DFT results

| formula | symmetry | case | method | remark | result |
|---|---|---|---|---|---|
| CaSrNF(11-20) surface | R3m | t_film = 10.8 Å | sX-LDA | - | calculated minimum vertical band gap 1.218 eV |
| Zr2MgN | R3m | - | r²SCAN | - | ΔHf -0.97 eV per atom |
| Fe2CoPt2Ni | P4mm | (110) surface, 3.7 Å film | GGA-PBEsol | - | net spin moment 1.61 μB/atom |
| Sn2SiGe2(010) surface | C2/m | t_film = 7.6 Å | r²SCAN | - | work function Φ 4.43 eV |
| Mg11ScB4N12 | Cm | close pair | PET-OMAD-S (machine-learned potential) | - | pairwise interaction energy ΔE_int (positive = repulsive) 1.246 eV |
| A15 Mo3Ge | - | Co-on-Mo substitution (CoMo), 1 of 24 replaced | r²SCAN+rVV10 | - | DOS within ~0.4 eV of EF 0.515 states/eV per atom; near-EF spin polarization -1.10 %; maximum site-projected spin moment 1.736 Bohr magnetons |
| Ir4Sc5Mg | P4/mmm | - | PET-MAD-S 1.6 (machine-learned potential) | - | B0 87 GPa |
| B2NP(110) surface | Pmc2_1 | t_film = 10.0 Å | GGA-PBEsol | - | specific surface energy 0.59 J m⁻² |
| Au2Ti(101) surface | I4/mmm | t_film = 12.7 Å | HSE | doubtful | work function Φ 4.76 eV |
| CsYbI3 | Pnma | (001) surface, 8.3 Å film | r²SCAN | - | specific surface energy 0.18 J m⁻² |
| RuPt4Pd | P4/mmm | - | GGA-PBEsol | - | B0 282 GPa |
| Rh4VMg3 | R-3m | - | HSE | - | calculated E_gap 0.00 eV |
| Pt3Ti2ZrSi3 | P3m1 | - | HSE12s | - | calculated minimum vertical band gap 2.096 eV |
| VY2AsO8(100) surface | I-4m2 | t_film = 3.5 Å | GGA-PBEsol | - | ionisation energy 7.15 eV |
| KH2N | P21212 | - | HSE | - | calculated width of the largest electronic gap close to EF 3.637 eV; calculated energy gap between occupied and unoccupied states 3.637 eV |
| W4Ti3 | Fmm2 | - | GGA-PBEsol | - | ΔHf -0.01 eV per atom |